Zn3CaO4 (Pm-3m, no. 221) | PET-OMAD-S (machine-learned potential) (remark: doubtful: the cell and its end members may not have kept one structure) | excess enthalpy over a mechanical mixture of Fm-3m CaO and Fm-3m ZnO 77.88 meV atom⁻¹